{"formula": "NbMoRu2Co4", "sg": "Cmmm", "xc": "SevenNet-0 (machine-learned potential)", "remark": "without LO-TO splitting", "top optical phonon [cm-1]": 229}